Computed values

## Mo3Si4 (#139)
r2SCAN results
remark: +2.12 eV on another face
r²SCAN adsorption energy difference ΔE_C* − ΔE_O*: 3.14 eV